According to DFT (PBEsol), ordered Na<sub>1.75</sub>Li<sub>0.25</sub>O in Imm2, #44 has a highest Gamma-point phonon wavenumber of the calculated cell of 418.1 cm-1 and a mixing energy relative to Li<sub>2</sub>O and Na<sub>2</sub>O in the P42/mnm structure of 24.81 meV atom⁻¹.